First-principles data

1. BaTa2As2O11 (R-3m, no. 166), (11-20)-plane biaxial strain: -2.4%: PBEsol mean atomic volume 15.0 Å^3/atom
2. Sb3P (P-1, no. 2): rVV10 mean atomic volume 30.3 Å^3/atom
3. PdNiGe (P4/nmm, no. 129): PBEsol mean atomic volume 13.3 Å^3/atom
4. HfZrTa2Si2 (I4mm): r2SCAN mean atomic volume 17.9 Å^3/atom
5. KNaLi2Se2 (P4mm, no. 99): r2SCAN mean atomic volume 22.4 Å^3/atom
6. ZnHfN2 (I-42d, no. 122): PET-MAD-S 1.6 (machine-learned potential) mean atomic volume 13.3 Å^3/atom
7. HfPtNiZn (F-43m, no. 216): HSE06 mean atomic volume 15.2 Å^3/atom
8. KHClI (Pm, no. 6): PBEsol mean atomic volume 35.9 Å^3/atom